Computed values

r²SCAN+rVV10 gives the V_Ta⁰ defect in 3R-tantalum diselenide (Ta-rich conditions) a formation energy of 4.9 eV.
DFT (r2SCAN) predicts that Ho2Cu2In(110) surface [No. 127] (outermost layer half a plane of In, subsurface Ho) has an outward shift δz of outer In atoms with respect to mid-slab of -0.19 Å.
r²SCAN with HSE06 band edges gives a vanadium atom occupying a Ge lattice site in Ag2BeGeSe4 [No. 82] (optimal growth conditions for forming the defect) a formation energy (EF = Eg/2) of 0.67 eV.
r²SCAN+rVV10 with HSE06 band edges predicts that the V_Te defect in Ag2HgSnTe2Se2 [No. 5] (optimal growth conditions for forming the defect) (remark: further charges may be stable) has a formation energy (EF = Eg/2) of 1.33 eV.